Computed values

Within DFT (PBEsol), the band of the Si-O stretch of OH bonded to Si (mixed with the motion of the slab's own bonds; the higher in wavenumber of 2 such; one mode per cell) at the reacting site before the step O-H* + Si(nPr)Cl3 → O-Si(nPr)Cl2* + HCl on amorphous SiO$_2$ with a surface OH density of 4.1 nm⁻² (1.5 nm² per periodic cell) (remark: not checked against measurements; one small patch, and a learned potential made the glass; rough, from few k-points) is found to have an IR intensity per cell summed over both in-plane directions of 29 km/mol. Within DFT (PBEsol), the band of the Ge-H stretch of GeH bonded to three Si (one mode per cell) at the reacting site after the step AsH3(g) → AsH2* + H* (at neighbouring atoms of two dimers in one row (bare Ge and bare Ge)) on Si(001)-2×1 surface without adsorbates (2.4 nm² per periodic cell) (remark: not checked against measurements; the product may have lower forms; rough, from few k-points) is found to have an IR intensity per cell summed over both in-plane directions of 20 km/mol.